DFT results

crystal; system; functional; remark; base-10 logarithm of the barrier-crossing rate constant in s⁻¹ at 100 °C; base-10 logarithm of the barrier-crossing rate constant in s⁻¹ at 200 °C; base-10 logarithm of the barrier-crossing rate constant in s⁻¹ at 300 °C; base-10 logarithm of the barrier-crossing rate constant in s⁻¹ at 400 °C
alpha-cristobalite SiO2 (101) surface, single silanol coverage 4.9 /nm²; "reaction O-H* + O-WF5* → (O)2WF4* + HF (later ligand exchange; following O-H* + WF6 → O-WF5* + HF; the grafted W is bonded to one O of the surface), 1.63 nm² cell"; transition-state theory on RPBE//r2SCAN+rVV10; r2SCAN+rVV10 missed its lab check on barriers; -13.5; -8.2; -4.8; -2.4